Crystal & Symmetry & Case & observed & Functional & Result \\
\hline
Cd1 Na2 S2 & Pbcn, no. 60 & - & - & r²SCAN+rVV10 & crystallographic density D$_x$ 3.16 g/cm^3; E$_{compound}$ − E$_{competing}$ phases 30 meV per atom; cohesive energy E$_c$ 3.03 eV per atom \\
As2 Br3 Cs3 F6 & P321, no. 150 & - & - & r²SCAN+rVV10 & crystallographic density D$_x$ 3.29 g/cm^3; E$_{compound}$ − E$_{competing}$ phases 82 meV per atom; cohesive energy E$_c$ 3.45 eV per atom \\
Bi1 F1 O2 Pb1 & P4/nmm, no. 129 & - & - & optB86b-vdW & crystallographic density D$_x$ 8.77 g/cm^3; E$_{compound}$ − E$_{competing}$ phases 67 meV per atom \\
N1 Ta1 & P$\bar{6}$2m, no. 189 & - & density = 14.1 g/cm³ (hexagonal, directly measured, not X-ray density), cohesive energy = 7.8 eV per atom (hexagonal, atomization enthalpy at 298 K, thermochemical cycle) & GGA-PBE & crystallographic density D$_x$ 14.05 g/cm^3; E$_{compound}$ − E$_{competing}$ phases -90 meV per atom; cohesive energy E$_c$ 7.87 eV per atom; electronic density of states at the Fermi level N(E$_F$) 0.09 per eV per atom \\
Cl6 Mg1 Ni2 & Fdd2, no. 43 & - & - & GGA-PBE & crystallographic density D$_x$ 3.04 g/cm^3; cohesive energy E$_c$ 3.18 eV per atom \\
Be1 Co4 Ni4 Si4 Th1 & I4/mcm, no. 140 & - & - & r²SCAN & crystallographic density D$_x$ 8.22 g/cm^3; E$_{compound}$ − E$_{competing}$ phases 16 meV per atom; cohesive energy E$_c$ 5.26 eV per atom; electronic density of states at the Fermi level N(E$_F$) 0.48 per eV per atom \\
Bi2 Co1 Hf1 O6 & Pc, no. 7 & - & - & r²SCAN+U & crystallographic density D$_x$ 9.36 g/cm^3 \\
B5 Ce1 Ta4 & Cmcm, no. 63 & - & - & GGA-PBE & crystallographic density D$_x$ 11.83 g/cm^3; E$_{compound}$ − E$_{competing}$ phases 16 meV per atom; cohesive energy E$_c$ 7.54 eV per atom; electronic density of states at the Fermi level N(E$_F$) 0.46 per eV per atom \\
In2SiTe5 & Imm2 & - & - & r²SCAN & crystallographic density D$_x$ 5.24 g/cm^3; E$_{compound}$ − E$_{competing}$ phases 49 meV per atom; cohesive energy E$_c$ 2.89 eV per atom \\
Cd1 Rh1 Ti4 & P4/mmm, no. 123 & - & - & r²SCAN & crystallographic density D$_x$ 6.72 g/cm^3; E$_{compound}$ − E$_{competing}$ phases 22 meV per atom; cohesive energy E$_c$ 4.56 eV per atom; electronic density of states at the Fermi level N(E$_F$) 0.67 per eV per atom \\
AlB2-type CaB$_2$ & - & NM calculation & - & r²SCAN & crystallographic density D$_x$ 2.80 g/cm^3; cohesive energy E$_c$ 5.03 eV per atom; electronic density of states at the Fermi level N(E$_F$) 0.294 per eV per atom \\
Ca2BN2F & P4/nmm & - & Ca2BN2F (orthorhombic, Pnma): density = 2.745 g/cm³ (from X-ray cell) & r²SCAN & crystallographic density D$_x$ 2.81 g/cm^3; E$_{compound}$ − E$_{competing}$ phases 117 meV per atom; cohesive energy E$_c$ 5.45 eV per atom \\
Li1 N3 Sr1 & C2/m, no. 12 & - & - & GGA-PBE & crystallographic density D$_x$ 3.38 g/cm^3; E$_{compound}$ − E$_{competing}$ phases 30 meV per atom; cohesive energy E$_c$ 4.17 eV per atom; electronic density of states at the Fermi level N(E$_F$) 0.51 per eV per atom \\
ordered Na$_{0.5}$Li$_{0.5}$BaF$_3$ & P4/mmm, no. 123 & - & - & r²SCAN & crystallographic density D$_x$ 5.07 g/cm^3; cohesive energy E$_c$ 4.89 eV per atom \\
La2PtH4O2 & Cmce & - & - & r²SCAN & crystallographic density D$_x$ 7.53 g/cm^3; cohesive energy E$_c$ 4.98 eV per atom \\
I1 S1 Sc1 & P6$_3$mc, no. 186 & - & - & GGA-PBE & crystallographic density D$_x$ 3.51 g/cm^3; E$_{compound}$ − E$_{competing}$ phases 50 meV per atom; cohesive energy E$_c$ 4.42 eV per atom \\
AgTe3 & P21212 & - & - & r²SCAN & crystallographic density D$_x$ 5.94 g/cm^3; E$_{compound}$ − E$_{competing}$ phases 59 meV per atom; cohesive energy E$_c$ 2.40 eV per atom; electronic density of states at the Fermi level N(E$_F$) 0.29 per eV per atom \\
Cl6 Pt1 Rb2 & Fm$\bar{3}$m, no. 225 & - & density = 3.94 g/cm³ (cubic, 291 K) & r²SCAN+rVV10 & crystallographic density D$_x$ 4.06 g/cm^3; E$_{compound}$ − E$_{competing}$ phases -184 meV per atom; cohesive energy E$_c$ 3.29 eV per atom \\
Ca1 Cr2 Se4 & Fd$\bar{3}$m, no. 227 & - & - & r²SCAN & crystallographic density D$_x$ 4.49 g/cm^3; E$_{compound}$ − E$_{competing}$ phases 124 meV per atom; cohesive energy E$_c$ 3.87 eV per atom \\
As2 K1 Li2 Sr1 & P$\bar{3}$m1, no. 164 & NM calculation & - & r²SCAN & crystallographic density D$_x$ 3.15 g/cm^3; cohesive energy E$_c$ 2.75 eV per atom; electronic density of states at the Fermi level N(E$_F$) 0.707 per eV per atom \\
ScMn2P2 & I4/mmm & - & - & GGA-PBE & crystallographic density D$_x$ 5.37 g/cm^3; E$_{compound}$ − E$_{competing}$ phases 42 meV per atom; cohesive energy E$_c$ 4.67 eV per atom; electronic density of states at the Fermi level N(E$_F$) 0.53 per eV per atom \\
alpha-SnS & Pnma, no. 62 & - & density = 5.08 g/cm³ (288 to 298 K), cohesive energy = 682 kJ/mol (heats of formation) & r²SCAN & crystallographic density D$_x$ 4.90 g/cm^3; E$_{compound}$ − E$_{competing}$ phases -79 meV per atom; cohesive energy E$_c$ 3.60 eV per atom \\
Bi1 O2 Tl1 & C2/c, no. 15 & - & - & r²SCAN+rVV10 & crystallographic density D$_x$ 9.05 g/cm^3; E$_{compound}$ − E$_{competing}$ phases 31 meV per atom; cohesive energy E$_c$ 3.73 eV per atom \\
KSrGa2Sn2 & P63/mmc & - & - & r²SCAN & crystallographic density D$_x$ 4.56 g/cm^3; E$_{compound}$ − E$_{competing}$ phases 8 meV per atom; cohesive energy E$_c$ 2.94 eV per atom; electronic density of states at the Fermi level N(E$_F$) 0.17 per eV per atom \\
Cu3 Gd2 Li15 & P4/mmm, no. 123 & - & - & GGA-PBE & crystallographic density D$_x$ 2.57 g/cm^3; E$_{compound}$ − E$_{competing}$ phases 24 meV per atom; cohesive energy E$_c$ 2.14 eV per atom; electronic density of states at the Fermi level N(E$_F$) 0.48 per eV per atom \\
Fe4 K1 S5 & C2/m, no. 12 & - & - & r²SCAN & crystallographic density D$_x$ 2.92 g/cm^3; E$_{compound}$ − E$_{competing}$ phases 1 meV per atom; cohesive energy E$_c$ 4.19 eV per atom \\
C15 F2 Tl2 & Pm, no. 6 & - & - & r²SCAN+rVV10 & crystallographic density D$_x$ 4.63 g/cm^3; E$_{compound}$ − E$_{competing}$ phases 16 meV per atom; cohesive energy E$_c$ 6.81 eV per atom; electronic density of states at the Fermi level N(E$_F$) 0.01 per eV per atom \\
I1 Ir1 Se1 & Pnma, no. 62 & - & - & rev-vdW-DF2 & crystallographic density D$_x$ 9.29 g/cm^3; E$_{compound}$ − E$_{competing}$ phases 170 meV per atom \\
Na5NiO4 & Pmmn & - & - & r²SCAN & crystallographic density D$_x$ 2.85 g/cm^3; cohesive energy E$_c$ 3.51 eV per atom \\
Li1 Mn1 Se2 & P3m1, no. 156 & - & - & r²SCAN+rVV10 & crystallographic density D$_x$ 3.87 g/cm^3; E$_{compound}$ − E$_{competing}$ phases 210 meV per atom; cohesive energy E$_c$ 3.44 eV per atom; electronic density of states at the Fermi level N(E$_F$) 0.45 per eV per atom \\
La9Ni2As8 & R-3m & - & - & r²SCAN & crystallographic density D$_x$ 6.14 g/cm^3; E$_{compound}$ − E$_{competing}$ phases 30 meV per atom; cohesive energy E$_c$ 5.12 eV per atom; electronic density of states at the Fermi level N(E$_F$) 0.17 per eV per atom \\
As1 S1 Sc2 & P4/mmm, no. 123 & - & - & r²SCAN & crystallographic density D$_x$ 4.27 g/cm^3; cohesive energy E$_c$ 5.34 eV per atom; electronic density of states at the Fermi level N(E$_F$) 0.354 per eV per atom \\